Computed values

Cs2SeTeS (space group Cc, No. 9) was studied in PBEsol, where its harmonic average of the effective mass of holes over crystal directions equals 2.124 m0 and its mixing energy relative to Cs$_{2}$SeS$_{2}$ and Cs$_{2}$SeTe$_{2}$ in the Cmc21 structure equals 17.74 meV/atom. Within PET-MAD-S 1.6 (machine-learned potential), ScTi2Ru3 (space group P4/mmm) is found to have a C$_{44}$ of 53.53 GPa, a Poisson's ratio (Voigt–Reuss–Hill average) of 0.283, a longitudinal sound speed in the polycrystalline material of 5.761 km s⁻¹, a transverse wave speed c$_{T}$ in a polycrystalline solid of 3.171 km s⁻¹ and a Θ$_{D}$ (elastic) of 425.3 K. Within HSE06, a (010)-oriented film of WIrCo$_{2}$ (t$_{film}$ ≈ 9 Å, surface ∥ parent {10-10}_hex) is found to have a magnetic moment per atom of 0.8 μB/atom. Y$_{5}$PtTe$_{4}$ (space group I4/mmm) was studied in HSE06 (remark: doubtful), where its density of states within about 0.2 eV of the Fermi energy equals 0.495 states/eV per atom.